DFT results

We ran transition-state theory on rev-vdW-DF2//r2SCAN+rVV10 on tricarbonyl(trimethylenemethane)ruthenium adsorbed on a full inhibitor layer of CF3C2H4SH (bound by CF3C2H4SH → C3H4SF3* + ½ H2; 5.6 per nm²) on bare TiN(100) (1.78 nm² cell, gas at 10 Pa) (remark: not checked against measurements; with estimated vibrations) and found that its log10 of the equilibrium fractional coverage by the intact molecule, ignoring reactions (250 °C) is -12.3.
When the reaction Hf(NMe2)4 → HfC8H24N4(H)* (in which the surface's O-H bond parts, with what it took from the surface in brackets; Hf(NMe2)4 = tetrakis(dimethylamido)hafnium) at a full inhibitor layer of butyl(dimethylamino)dimethylsilane (bound by SiMe2(nBu)(NMe2) + H* → SiC6H15* + C2H7N; 2.5 per nm²), less one molecule per cell, on amorphous HfO2 with 6.7 OH per nm² (1.19 nm² cell) is calculated with HSE06-D3(BJ)//r2SCAN+rVV10 (remark: not checked against measurements; one patch of a glass that a learned potential made), the transition-state energy (relative to the separated reactants) is -0.50 eV, the activation barrier (from the adsorbed state) is 0.15 eV and the reaction energy (from the separated reactants to the adsorbed products) is -1.57 eV.
When bis(ethylcyclopentadienyl)ruthenium adsorbed on a full inhibitor layer of (dimethylamino)trimethylsilane (bound by SiMe3(NMe2) → SiC3H9* + C2H6N*; 0.7 per nm²) on dehydrated amorphous SiO<sub>2</sub> with 1.4 free OH groups per nm² and strained, exposed Si atoms (1.45 nm² supercell) is calculated with transition-state theory on optB88-vdW//r2SCAN+rVV10 (remark: not checked against measurements; one patch of a glass that a learned potential made; the slab has a lower form; with estimated vibrations), the Arrhenius activation energy of molecular desorption (250 °C) is 1.24 eV, the log10 of the rate constant of molecular desorption in s⁻¹ (150 °C) is 3.5, the log10 of the rate constant of molecular desorption in s⁻¹ (250 °C) is 6.3 and the log10 of the rate constant of molecular desorption in s⁻¹ (350 °C) is 8.2.
We ran transition-state theory on r2SCAN+rVV10 on the reaction CoCp2 → Co(C5H5)* + C5H5* (CoCp2 = bis(cyclopentadienyl)cobalt) at a full inhibitor layer of butanethiol (bound by BuSH → C4H9S* + ½ H2; 5.7 per nm²) on clean Ru(0001) (1.57 nm² periodic slab, gas held at 10 Pa) (remark: not checked against measurements; from a constrained structure, not a true saddle; the inhibitors move aside, over an unknown barrier; with estimated vibrations) and found that its log10 of the prefactor of the reaction from the adsorbed state in s⁻¹ (250 °C) is 11.3 and its log10 of the rate constant of the reaction from the adsorbed state in s⁻¹ (250 °C) is -33.3.